DFT results

wurtzite AlN in P63mc, (10-10) surface, 5.4 Å film; PW91; calculated E_gap 2.5 eV [expt.: bulk AlN (2H, P63mc): band gap 6.2 eV (direct)]
ordered MoSeS0.5Te0.5, nanosheet; GLLB-SC; calculated E_gap 2.0 eV
In2GaAlO6 in R3; TPSS; directionally averaged hole effective mass (harmonic mean) 1.849 mₑ
zinc germanate in I-42d, (110) facet, 5.0 Å thick film; PET-OMAD-S (machine-learned potential); E_surf 0.8 J/m2